Computed values

Task: estimate the HSE06 hybrid DFT result for a (10$\bar{1}$0)-oriented surface of La$_6$AlTe$_2$ [P$\bar{6}$2m] (7.5 Å slab) (remark: doubtful: it includes the strain energy of another functional's geometry).
Answer: surface energy γ 0.66 J m-2

Q: What does DFT (PBEsol) give for a (1 0 1)-oriented surface of Rb$_4$SSe [P4/mmm] (18.0 Å slab)?
A: The surface energy γ is 0.16 J m-2.

Task: estimate the HSE06 hybrid DFT result for a (0 1 0)-oriented surface of Ca$_6$Pt$_5$Ag [Cmmm] (7.3 Å slab) (remark: doubtful: it includes the strain energy of another functional's geometry).
Answer: surface energy γ 0.80 J m-2

Task: estimate the PET-OMat-S (machine-learned potential) result for the (110) surface of ScIrCoGa [F-43m] (12.9 Å film).
Answer: surface energy γ 1.60 J m-2

Task: estimate the r2SCAN meta-GGA result for a (11$\bar{2}$0)-oriented surface of CoCu$_5$Sn$_6$ [R$\bar{3}$] (7.0 Å slab).
Answer: surface energy γ 1.00 J m-2

Q: What does HSE06 hybrid DFT give for the (110) surface of FeIr2Ni8 [C2/m] (10.3 Å film) (remark: doubtful: it includes the strain energy of another functional's geometry)?
A: The surface energy γ is 2.27 J m-2.

Task: estimate the MACE-MPA-0 (machine-learned potential) result for a (1 0 1)-oriented surface of Ba$_3$Ni$_2$O$_6$ [I4/mmm] (11.4 Å slab).
Answer: surface energy γ 0.64 J m-2

Task: estimate the DFT (PBEsol) result for a (1 1 0)-oriented surface of RuPdZnGa [F$\bar{4}$3m] (8.5 Å slab).
Answer: surface energy γ 1.83 J m-2

Task: estimate the PET-MAD-S 1.6 (machine-learned potential) result for a (0 0 1)-oriented surface of wolframite-type MgMoO$_4$ [P2/c] (7.3 Å slab).
Answer: surface energy γ 1.11 J m-2

Q: What does HSE06 hybrid DFT give for a (1 1 0)-oriented surface of Ba$_4$SrZn$_5$ [P4/mmm] (8.4 Å slab) (remark: doubtful: it includes the strain energy of another functional's geometry)?
A: The surface energy γ is 0.46 J m-2.

Task: estimate the r2SCAN+rVV10 result for a (1 1 0)-oriented surface of Ru$_2$Co$_2$CuAl$_5$ [P4/mmm] (8.4 Å slab) (remark: doubtful: it includes the strain energy of another functional's geometry).
Answer: surface energy γ 2.37 J m-2

Task: estimate the HSE06 hybrid DFT result for a (0 1 0)-oriented surface of AgGe$_2$As$_3$ [Cc] (12.2 Å slab).
Answer: surface energy γ 0.53 J m-2

Q: What does r2SCAN+D3(BJ)+SOC give for a (1 0 0)-oriented surface of BeCd$_4$Te$_5$ [Imm2] (4.4 Å slab) (remark: doubtful: it includes the strain energy of another functional's geometry)?
A: The surface energy γ is 0.32 J m-2.

Task: estimate the DFT (PBEsol) result for the (010) surface of Fe2CoNi3 [Cmmm] (15.7 Å film).
Answer: surface energy γ 2.70 J m-2

Task: estimate the PET-MAD-S 1.6 (machine-learned potential) result for a (11$\bar{2}$0)-oriented surface of Y$_2$TeSe [P6$_3$/mmc] (8.2 Å slab).
Answer: surface energy γ 0.85 J m-2

Task: estimate the DFT (PBEsol) result for a (0 1 0)-oriented surface of ZrTaC$_2$ [Pmmn] (4.6 Å slab).
Answer: surface energy γ 1.98 J m-2

Task: estimate the HSE06 hybrid DFT result for a (1 1 0)-oriented surface of Cu$_5$P$_2$ [Ibam] (10.2 Å slab) (remark: doubtful: it includes the strain energy of another functional's geometry).
Answer: surface energy γ 0.95 J m-2

Task: estimate the HISS result for a (1 0 0)-oriented surface of Cd$_3$Se$_2$Te [Imm2] (13.2 Å slab) (remark: doubtful: it includes the strain energy of another functional's geometry).
Answer: surface energy γ 0.31 J m-2

Q: What does r2SCAN meta-GGA give for a (1 0 0)-oriented surface of In$_2$GaAlTe$_4$ [I$\bar{4}$2m] (12.4 Å slab)?
A: The surface energy γ is 0.17 J m-2.

Task: estimate the HISS result for a (1 0 0)-oriented surface of Mg$_2$Pd$_5$Al [Pbam] (5.4 Å slab) (remark: doubtful: it includes the strain energy of another functional's geometry).
Answer: surface energy γ 1.52 J m-2

Q: What does SOGGA give for a (1 0 1)-oriented surface of YV$_2$Al$_4$ [I4/mmm] (8.2 Å slab) (remark: doubtful: it includes the strain energy of another functional's geometry)?
A: The surface energy γ is 1.99 J m-2.

Q: What does HSE06 hybrid DFT give for a (0001)-oriented surface of Au$_2$Sb [P6$_3$/mmc] (4.3 Å slab) (remark: doubtful: it includes the strain energy of another functional's geometry)?
A: The surface energy γ is 1.06 J m-2.

Q: What does HSE06 hybrid DFT give for a (1 1 0)-oriented surface of MgScCuZn [F$\bar{4}$3m] (6.8 Å slab) (remark: doubtful: it includes the strain energy of another functional's geometry)?
A: The surface energy γ is 1.28 J m-2.

Q: What does EAM (force field) give for the (110) surface of Ti3WCo2 [P4/mmm] (8.6 Å film)?
A: The surface energy γ is 1.79 J m-2.

Task: estimate the HSE06 hybrid DFT result for a (11$\bar{2}$0)-oriented surface of BaCa$_2$Zn$_2$Ga$_2$ [R$\bar{3}$m] (11.4 Å slab) (remark: doubtful: it includes the strain energy of another functional's geometry).
Answer: surface energy γ 0.79 J m-2

Task: estimate the DFT-LDA result for the (110) surface of VN [I41md] (5.6 Å film) (remark: doubtful: it includes the strain energy of another functional's geometry).
Answer: surface energy γ 3.84 J m-2

Task: estimate the DFT (PBEsol) result for a (1 0 0)-oriented surface of Ta$_4$MoC$_4$ [I4/m] (3.5 Å slab).
Answer: surface energy γ 3.15 J m-2

Task: estimate the BEEF-vdW result for a (11$\bar{2}$0)-oriented surface of BaLaPd$_2$Ga$_2$ [P$\bar{3}$m1] (6.8 Å slab) (remark: doubtful: it includes the strain energy of another functional's geometry).
Answer: surface energy γ 0.80 J m-2

Task: estimate the HSE06 hybrid DFT result for a (11$\bar{2}$0)-oriented surface of MoMnGaC [P$\bar{3}$m1] (5.9 Å slab) (remark: doubtful: it includes the strain energy of another functional's geometry).
Answer: surface energy γ 2.02 J m-2

Q: What does vdW-DF2 give for the (11-20) surface of AcCuF6 [R-3m] (7.1 Å film) (remark: doubtful: it includes the strain energy of another functional's geometry)?
A: The surface energy γ is 0.42 J m-2.

Task: estimate the EAM (force field) result for a (10$\bar{1}$0)-oriented surface of ZrPd$_4$Al$_3$ [R$\bar{3}$m] (3.8 Å slab).
Answer: surface energy γ 1.58 J m-2

Q: What does DFT (PBEsol) give for a (0 1 0)-oriented surface of TiAg$_2$Cu$_3$Al$_4$ [Cm] (6.2 Å slab)?
A: The surface energy γ is 1.29 J m-2.